Calculated properties

crystal; symmetry; case; functional; total magnetic moment per atom [μB per atom]; measured
LaRuCrSi2; I-4m2; -; PBEsol; 0.40; -
Cu4AgDy; F-43m; -2% (111) biaxial strain; PBEsol+SOC; 0.80; unstrained Cu4AgDy (AuBe5 type, F-43m): saturation moment per atom = 1.47 μB (polycrystal, 4.2 K, extrapolated to infinite field, Faraday magnetization)
RuFe7; Fm-3m; -; HSE06; 2.91; -
CuMn7O8; P4/mmm; in the Mg7CuO8 lattice; HISS; 2.14; -
Ni2PtCo; P4/mmm; -; LDA; 0.84; -
ZrMn6Ge6; P6/mmm; spins parallel; PBEsol+SOC; 0.89; -
MnN2Se2; C2/m; magnetic configuration: parallel; PBEsol+SOC; 0.54; -
GaZnAu4Ce; I-4m2; -; r²SCAN; 0.14; -
SrNi2O6; P-31m; -; HSE06; 0.22; -
MnCdSSe; Pmm2; ferromagnetic; SCAN+rVV10; 1.25; -
CoLa2O4; Cmce; ferromagnetic; PBEsol; 0.23; -
Al2FeSc; Cmcm; collinear AFM, moments changing sign from one (100) plane to the next; r²SCAN; 0.00; -
Cu3DyB2; P6/mmm; -; HSE06; 0.86; -
TiCr2S6; C2/m; -1.5% uniaxial strain along [010]; r2SCAN+rVV10; 0.49; -
MnPt3; P4/mmm; +1.6% biaxial strain in the (001) plane; v2-sregTM; 0.00; unstrained MnPt3 (Cu3Au type, Pm-3m): saturation moment per atom = 1.03 μB (77 K)
Co7Mo3W2Nb; R3m; -; r²SCAN; 0.80; -